With PET-OMAD-S+D3(BJ) (machine-learned potential), we obtain for HgAl4As4Se (R3m) an elastic stiffness c44 of 27.48 GPa, a Voigt-Reuss-Hill Poisson ratio ν_VRH of 0.304, a vL (polycrystal) of 4.737 km/s, a transverse elastic wave velocity in the polycrystal of 2.515 km/s and a ΘD (elastic) of 293.6 K.
With PET-MAD-S 1.6 (machine-learned potential), we obtain for barium gold nitride (Ba2AuN) (R-3m) an elastic stiffness c44 of 19.34 GPa, a Voigt-Reuss-Hill Poisson ratio ν_VRH of 0.354, a vL (polycrystal) of 2.749 km/s, a transverse elastic wave velocity in the polycrystal of 1.306 km/s and a ΘD (elastic) of 143.8 K.
With PET-OMAD-S (machine-learned potential), we obtain for LaMo2Sn2C (P4/mmm) an elastic stiffness c44 of 68.75 GPa, a Voigt-Reuss-Hill Poisson ratio ν_VRH of 0.282, a vL (polycrystal) of 5.108 km/s, a transverse elastic wave velocity in the polycrystal of 2.815 km/s and a ΘD (elastic) of 350.0 K.
Calculations on MgInAlSe4 (I-4) with PET-OMat-S (machine-learned potential) yield an elastic stiffness c44 of 24.46 GPa, a Voigt-Reuss-Hill Poisson ratio ν_VRH of 0.268, a vL (polycrystal) of 3.498 km/s, a transverse elastic wave velocity in the polycrystal of 1.970 km/s and a ΘD (elastic) of 214.3 K.
With PET-MAD-S 1.6 (machine-learned potential), we obtain for intermetallic Mg2Sc2Ag3 (R-3m) an elastic stiffness c44 of 15.10 GPa, a Voigt-Reuss-Hill Poisson ratio ν_VRH of 0.390, a vL (polycrystal) of 3.714 km/s, a transverse elastic wave velocity in the polycrystal of 1.576 km/s and a ΘD (elastic) of 193.4 K.
With PET-OMat-S (machine-learned potential), we obtain for ZrRuZn2 (P4/mmm) an elastic stiffness c44 of 58.48 GPa and a Voigt-Reuss-Hill Poisson ratio ν_VRH of 0.360.
Calculations on intermetallic MgTi2W (P4/mmm) with SevenNet-0 (machine-learned potential) (remark: doubtful: it relaxed to a cell whose proportions differ from the given one's by over 8%) yield an elastic stiffness c44 of 22.20 GPa, a Voigt-Reuss-Hill Poisson ratio ν_VRH of 0.389, a vL (polycrystal) of 4.150 km/s, a transverse elastic wave velocity in the polycrystal of 1.770 km/s and a ΘD (elastic) of 228.8 K.
Calculations on KCa2Cd2As3 (R-3m) with SevenNet-l3i5 (machine-learned potential) yield an elastic stiffness c44 of 12.40 GPa, a Voigt-Reuss-Hill Poisson ratio ν_VRH of 0.247, a vL (polycrystal) of 3.537 km/s, a transverse elastic wave velocity in the polycrystal of 2.050 km/s and a ΘD (elastic) of 217.7 K.
Calculations on indium gallium antimonide (In3GaSb4) (P-4m2) with PET-OMat-S (machine-learned potential) yield an elastic stiffness c44 of 25.95 GPa, a Voigt-Reuss-Hill Poisson ratio ν_VRH of 0.289, a calculated Vickers hardness (empirical relation) of 2.843 GPa, a vL (polycrystal) of 3.440 km/s, a transverse elastic wave velocity in the polycrystal of 1.874 km/s and a ΘD (elastic) of 190.5 K.
Calculations on SrCrGe (P4/nmm) with SevenNet-0 (machine-learned potential) (remark: not the ground state) yield an elastic stiffness c44 of 16.44 GPa, a Voigt-Reuss-Hill Poisson ratio ν_VRH of 0.195, a vL (polycrystal) of 2.643 km/s, a transverse elastic wave velocity in the polycrystal of 1.627 km/s and a ΘD (elastic) of 180.4 K.
Calculations on rubidium sodium gold oxide (Rb2NaAuO) (P4/mmm) with SevenNet-l3i5+D3(BJ) (machine-learned potential) yield an elastic stiffness c44 of 13.13 GPa, a Voigt-Reuss-Hill Poisson ratio ν_VRH of 0.241, a vL (polycrystal) of 2.782 km/s, a transverse elastic wave velocity in the polycrystal of 1.625 km/s and a ΘD (elastic) of 176.5 K.
Calculations on In2GaAsSb2 (I-4m2) with DFT (LDA) yield an elastic stiffness c44 of 35.40 GPa, a Voigt-Reuss-Hill Poisson ratio ν_VRH of 0.281, a calculated Vickers hardness (empirical relation) of 4.124 GPa, a vL (polycrystal) of 3.942 km/s, a transverse elastic wave velocity in the polycrystal of 2.177 km/s and a ΘD (elastic) of 233.3 K.
Calculations on V2GeN (P63/mmc) with PET-OMat-S (machine-learned potential) yield an elastic stiffness c44 of 112.1 GPa, a Voigt-Reuss-Hill Poisson ratio ν_VRH of 0.285, a vL (polycrystal) of 6.668 km/s, a transverse elastic wave velocity in the polycrystal of 3.658 km/s and a ΘD (elastic) of 533.4 K.
With PET-MAD-S 1.6 (machine-learned potential), we obtain for RbCsSc2Te4 (P-6m2) an elastic stiffness c44 of 21.15 GPa, a Voigt-Reuss-Hill Poisson ratio ν_VRH of 0.237, a vL (polycrystal) of 3.497 km/s, a transverse elastic wave velocity in the polycrystal of 2.053 km/s and a ΘD (elastic) of 206.9 K.
With SevenNet-0 (machine-learned potential), we obtain for intermetallic ZrCuAl (P-6m2) (remark: doubtful) an elastic stiffness c44 of 44.90 GPa, a highest Γ-point phonon frequency of the simulation cell of 286.9 1/cm, a Voigt-Reuss-Hill Poisson ratio ν_VRH of 0.357, a vL (polycrystal) of 5.256 km/s, a transverse elastic wave velocity in the polycrystal of 2.479 km/s and a ΘD (elastic) of 323.0 K.
Calculations on BeCdSn2As4 (I-4) with PET-OMAD-S (machine-learned potential) yield an elastic stiffness c44 of 36.13 GPa, a Voigt-Reuss-Hill Poisson ratio ν_VRH of 0.293, a vL (polycrystal) of 4.150 km/s, a transverse elastic wave velocity in the polycrystal of 2.245 km/s and a ΘD (elastic) of 255.9 K.